Simulation summary

[r2SCAN] TaWCrMn (space group F-43m): minimum Ta–Cr interatomic distance = 2.62 angstrom, minimum Ta–Mn interatomic distance = 2.62 angstrom, minimum W–Cr interatomic distance = 2.62 angstrom
[r2SCAN+rVV10] UGeSe4 (space group P2/m): minimum U–Se interatomic distance = 2.62 angstrom, minimum Ge–Se interatomic distance = 2.76 angstrom
[r2SCAN+rVV10] ruthenium iridium antimonide (RuIrSb6) (space group C2/m, #12): minimum Ru–Sb interatomic distance = 2.61 angstrom, minimum Ir–Sb interatomic distance = 2.63 angstrom
[r2SCAN] alpha-BaZn2P2: minimum Zn–P interatomic distance = 2.42 angstrom, minimum Ba–P interatomic distance = 3.19 angstrom
[r2SCAN+rVV10] CsRbTcI6 (space group P312): minimum Tc–I interatomic distance = 2.74 angstrom, minimum Rb–I interatomic distance = 3.59 angstrom, minimum Cs–I interatomic distance = 3.79 angstrom
[r2SCAN] ordered Ba2.5Sr0.5Pd2 (space group C2/m, #12): minimum Ba–Pd interatomic distance = 3.08 angstrom, minimum Sr–Pd interatomic distance = 3.22 angstrom
[r2SCAN] lanthanum rhodium antimonide (LaRh5Sb2) (space group Immm, #71): minimum Rh–Sb interatomic distance = 2.53 angstrom, minimum La–Rh interatomic distance = 3.29 angstrom
[r2SCAN] Sc-Ni-Zn compound Sc4NiZn3 (space group P4/mmm, #123): minimum Sc–Ni interatomic distance = 2.76 angstrom, minimum Sc–Zn interatomic distance = 2.86 angstrom